Computed values

amorphous In-Ga-O with In:Ga = 3:1, O atom (of a hydroxyl; neighbours In at 2.18 Å (which has 6 O), In at 2.20 Å (6 O), In at 2.24 Å (6 O); H at 1.022 Å; 1.02 Å from the defect) at interstitial H (charge +1; as a hydroxyl; nearest metals In at 2.4 Å, In at 2.4 Å, In at 2.8 Å, In at 2.9 Å and In at 2.9 Å)
functional: DFT (r2SCAN)
remark: such values missed their lab check; a learned potential made the glass; the sign means little, as η is near 1
¹⁷O quadrupole coupling constant (C_Q): -3.54 MHz
electric field gradient asymmetry parameter: 0.90

interstitial O atom close to the interface of amorphous HfO2 with single-layer MoS2, 0.2 Å into the monolayer MoS2 from interface 2, bonded to 1 Hf + 1 S at charge 0, bonded to 1 H + 2 Hf at charge -2
functional: TASK
remark: one site in one model; shallow levels aren't counted
stable charge state q for all Fermi levels in the gap of the MoS2 monolayer: 0.00 e